Calculated properties

[the study of a defect in HSE06 (with r²SCAN's lattice and size correction)] K4SrU3O12 [#229], Cl_O center: depth of the defect donor level from the conduction band edge (HSE06 hybrid functional) = 1.41 eV, HSE06 energy separation between the deepest defect level and the nearest band edge = 1.41 eV